crystal; symmetry; case; method; remark; result
Mo3Se2S2; C2/m; -; vdW-DF; doubtful: it includes the strain energy of another functional's geometry; formation energy -0.49 eV per atom
CS₂; Cmce; -; HSE06+D3; -; longest distance from C to its first shell of neighbours 1.542 Å
TiFe2Al; P4/mmm; -2.25% biaxial strain in the (100) plane; EAM (force field); without LO-TO splitting; highest zone-center phonon frequency 271 cm⁻¹
ZnSn₅Se₅Te; Pmm2; -; DFT (LDA); -; density of states within about 0.4 eV of the Fermi level 0.143 states/eV per atom